Compound, Space group, System, Theory, Remark, Result
Y4Rh3Pd, P4/mmm, "point defect Pt_Rh (site 3 of 3), 1 in 12", DFT-r2SCAN, -, ΔE_sub -0.79 eV
CaSn2Br6, C2/m, -, r2SCAN-L, doubtful, direction-averaged hole mass mh (harmonic mean) 0.954 m_0
ZrS3, P21/m, "Ge substituting for S (site 2 of 3), 1 in 24", r2SCAN+D3(BJ), -, theoretical highest occupied to lowest unoccupied eigenvalue gap 0.000 eV
ordered PdTe1.25S0.75, P3m1, "point defect Te_S^0 (site 3 of 3), 36-atom cell", DFT-HSE06, -, electronic DOS in a window of about ±0.4 eV centered on the Fermi energy 0.363 states/eV per atom
Cu2ZnSnS4, I-4, "Ag substituting for Sn, 1 in 4", DFT-HSE06, -, theoretical largest spacing between adjacent energy levels near the Fermi level 0.957 eV; theoretical highest occupied to lowest unoccupied eigenvalue gap 0.000 eV
In4Sn3O12, P1, -, DFT-PBEsol, -, median optical transition energy 7.651 eV
Hf6MnAs2, P31m, -, DFT-PBEsol, -, electronic DOS in a window of about ±0.4 eV centered on the Fermi energy 0.807 states/eV per atom; spin polarization near the Fermi level -0.57 %; maximum local spin moment 0.718 μB
Ga6Al2N7P, P3m1, "neutral P-on-N antisite (site 5 of 7), 48-atom cell, from the pure elements", PET-OMat-S (machine-learned potential), -, formation energy 2.25 eV